{"formula": "Ca₄SiBr₄", "sg": "C2/m", "xc": "r²SCAN", "r2SCAN band gap before spin-orbit correction [eV]": 0.62}